Simulation summary

| compound | system | method | remark | result |
|---|---|---|---|---|
| ethylenediamine-promoted Si–O bond hydrolysis of the SiO2 cluster model Si(OSiH3)F2-OSiH3 in water | microsolvated by 3 extra waters, 1 mol/L etchant, associative route | PBE0-D3(BJ)/SMD//B3LYP-D4 | this method missed its lab check; the change with temperature is unreliable | log10 of the per-bond transition state theory rate in s⁻¹ at 80 °C in 1 M etchant 5.3 |
| wurtzite AlN with Gd on 33.3% of the cation sites | stress-free, one quasi-random Al32Gd16N48 cell | r2SCAN+rVV10 | this method missed its lab check | high-frequency dielectric constant perpendicular to the c axis 5.44; high-frequency dielectric constant parallel to the c axis 5.48 |